Experiment gives MnSiO3 (rhodonite, P-1) a formation enthalpy of -1321.6 kJ/mol (298.15 K). According to PBE, MnSiO3 clinopyroxene has an E_form of -2.19 eV/atom.